Simulation summary

* c-Si, substitutional As next to substitutional Pt (As_Si–Pt_Si), charge -1, spin 1, about C3v symmetry, nucleus: Si with 4 Si at 2.36 Å, 7.69 Å from the atom with the most spin, mean of 6 alike: HSE06 (remark: the ground state is unsure; sensitive to the k-mesh) site spin magnetisation (Voronoi-cell integration) 0.013 electrons, local s-channel spin population (PAW-sphere projection) 0.001 electrons, Np↑ − Np↓ in the atom's PAW sphere 0.005 electrons
* 4H-SiC (P6₃mc), Cl-on-C substitution next to a Si vacancy (Cl_C–V_Si), 4H polytype, charge 0, spin 1/2, on the hexagonal site of C and the quasi-cubic site of Si, about C1 symmetry, nucleus: Si with 4 C at 1.84 to 1.90 Å, 1.84 Å from the atom with the most spin, the lower in isotropic coupling's size of 2 such: DD-PBE0 on HSE06 geometries site spin magnetisation (Voronoi-cell integration) 0.013 electrons